DFT results

## potassium aluminum tetrafluoride (KAlF<sub>4</sub>) in P2<sub>1</sub>/m, monoclinic
r2SCAN+rVV10 results
shear modulus G: 24 GPa
E: 62 GPa

## Hf<sub>2</sub>ScSb in Cmcm, orthorhombic
GGA-PBEsol results
shear modulus G: 47 GPa
E: 120 GPa

## OsVTe3 in P21/m
r2SCAN+rVV10 results
shear modulus G: 22 GPa
E: 54 GPa

## Y<sub>4</sub>Te<sub>2</sub>Se in R-3m, rhombohedral
r²SCAN results
shear modulus G: 32 GPa
E: 81 GPa

## RbDyZnTe3 in Cmcm
r²SCAN results
shear modulus G: 10 GPa
E: 27 GPa

## InNi<sub>2</sub>Ge in P2<sub>1</sub>/m, monoclinic
r²SCAN results
shear modulus G: 49 GPa
E: 130 GPa

## GaZrY in P6<sub>3</sub>/mmc, hexagonal
r²SCAN results
shear modulus G: 37 GPa
E: 96 GPa

## SnTa<sub>2</sub> in I4/mmm, tetragonal
r²SCAN results
shear modulus G: 92 GPa
E: 235 GPa

## SrBi2O(BO3)2 in P63/m
r²SCAN results
shear modulus G: 36 GPa
E: 92 GPa

## ZnMg<sub>3</sub>Se<sub>4</sub> in Pmn2<sub>1</sub>, orthorhombic
r²SCAN results
shear modulus G: 19 GPa
E: 52 GPa

## Cu<sub>2</sub>TeCl<sub>2</sub> in P-1, triclinic
r2SCAN+rVV10 results
shear modulus G: 14 GPa
E: 37 GPa

## Ag<sub>2</sub>C<sub>3</sub>S<sub>3</sub> in P-1, triclinic
r²SCAN results
shear modulus G: 12 GPa
E: 32 GPa

## Ag4TeSe5 in P-1
r2SCAN+rVV10 results
shear modulus G: 9 GPa
E: 24 GPa

## AlCuP<sub>2</sub>S<sub>6</sub> in R3, rhombohedral
r2SCAN+D4 results
shear modulus G: 22 GPa
E: 55 GPa

## CdBaS<sub>2</sub> in Pnma, orthorhombic
r²SCAN results
shear modulus G: 21 GPa
E: 52 GPa

## In<sub>3</sub>Ba<sub>7</sub>O<sub>2</sub> in Cmmm, orthorhombic
r²SCAN results
shear modulus G: 18 GPa
E: 45 GPa

## strontium nickel molybdate (Sr<sub>2</sub>NiMoO<sub>6</sub>) in I4/m, tetragonal
r2SCAN+U+rVV10 results
shear modulus G: 64 GPa
E: 169 GPa

## Pd<sub>2</sub>CaSi<sub>2</sub> in I4/mmm, tetragonal
r²SCAN results
shear modulus G: 47 GPa
E: 125 GPa

## Ta13Cr3 in Amm2
r²SCAN results
shear modulus G: 72 GPa
E: 189 GPa

## ZrCo7Pd24 in Pm-3m
r²SCAN results
shear modulus G: 55 GPa
E: 150 GPa

## MnCeTeO<sub>6</sub> in P-31c, trigonal
r2SCAN+U results
shear modulus G: 55 GPa
E: 147 GPa

## rock salt chromium monocarbide
GGA-PBEsol results
shear modulus G: 145 GPa
E: 375 GPa

## Zr3Rh4Si4 in Immm
r²SCAN results
shear modulus G: 96 GPa
E: 248 GPa

## PbGa<sub>5</sub>Ba<sub>5</sub> in P-6m2, hexagonal
r²SCAN results
shear modulus G: 19 GPa
E: 48 GPa

## W<sub>2</sub>B<sub>3</sub> in Imm2, orthorhombic
r²SCAN results
shear modulus G: 242 GPa
E: 587 GPa

## Ir<sub>2</sub>La<sub>4</sub>Br in R-3m, rhombohedral
r2SCAN+D4 results
shear modulus G: 16 GPa
E: 41 GPa

## Mo<sub>7</sub>W<sub>5</sub> in P2/m, monoclinic
r²SCAN results
shear modulus G: 142 GPa
E: 367 GPa

## Al<sub>3</sub>Pt<sub>2</sub>La in P6/mmm, hexagonal
r²SCAN results
shear modulus G: 59 GPa
E: 154 GPa

## PbBi2Se4 in R-3m
r2SCAN+rVV10 results
shear modulus G: 22 GPa
E: 56 GPa

## AlNi<sub>2</sub>Sc in Fm-3m, cubic
r²SCAN results
shear modulus G: 68 GPa
E: 176 GPa

## Y<sub>3</sub>Te<sub>2</sub> in R-3m, rhombohedral
r²SCAN results
shear modulus G: 30 GPa
E: 76 GPa

## NiFe<sub>5</sub> in Cmmm, orthorhombic
r2SCAN+rVV10 results
shear modulus G: 82 GPa
E: 214 GPa